Calculated properties

alpha-quartz SiO2 (P3221), N on O's site next to interstitial F, charge +1, spin 1/2, about C1 symmetry, nucleus: Si with 3 O at 1.58 Å and 1 N at 1.84 Å, 1.84 Å from the atom with the most spin by r2SCAN on HSE06 geometries -> atomic spin population (Voronoi partitioning) -0.008 electrons
a-In–Ga–Zn–O with cation ratio In:Ga:Zn = 1:3:2, O atom (neighbours Ga at 1.85 Å (which has 4 O), Ga at 1.85 Å (4 O), Zn at 2.06 Å (4 O)), pristine, quenched model 4, 1 eV broadening, energies calibrated against the measured ZnO peak by LAK with a full core hole on r2SCAN geometries (remark: such values missed their lab check; a learned potential made the glass) -> O K-edge absorption onset at a cross section of 0.25 Mb 532.16 eV, spectral centroid Ec of the oxygen K-edge absorption in the range 528 to 548 eV 538.60 eV, energy position of peak 1 of 3 in the O K-edge X-ray absorption near-edge structure 534.2 eV, O K-edge absorption peak energy (2nd of 3 peaks) 537.1 eV, O K-edge XANES peak position (peak 3 of 3) 544.1 eV
amorphous InGaZnO4 with 6.9 OH/nm², reaction O-Ta(NMe2)4* + H2O → O-Ta(NMe2)3(OH)* + HNMe2 (co-reactant's ligand exchange; following O-H* + Ta(NMe2)5 → O-Ta(NMe2)4* + HNMe2; the grafted Ta is bonded to two O of the surface), lateral cell area of 1.16 nm² by transition-state theory on r2SCAN+rVV10 (remark: this method missed its lab check on barriers; a higher saddle may lie on the way; a lower path may exist; one patch of a glass that a learned potential made; the barrier may be largely the molecule's release from another site) -> base-10 logarithm of the per-site rate (s⁻¹, per free site) of barrier crossing from the gas at 1 Torr and 100 °C -4.7, base-10 logarithm of the per-site rate (s⁻¹, per free site) of barrier crossing from the gas at 1 Torr and 200 °C -3.5, base-10 logarithm of the per-site rate (s⁻¹, per free site) of barrier crossing from the gas at 1 Torr and 300 °C -2.6, base-10 logarithm of the per-site rate (s⁻¹, per free site) of barrier crossing from the gas at 1 Torr and 400 °C -2.0, log10[k(100 °C)/s⁻¹], starting from the adsorbed state -4.7, log10[k(200 °C)/s⁻¹], starting from the adsorbed state -1.0
monoclinic HfO2 (P21/c), Cr on Hf's site, charge -2, spin 2, about C1 symmetry, nucleus: Hf with 7 O at 2.04 to 2.28 Å, 3.48 Å from the atom with the most spin, mean of 2 alike by DFT-HSE06 -> atomic spin population (Voronoi partitioning) 0.004 electrons, d-orbital spin population in the atom's PAW sphere 0.004 electrons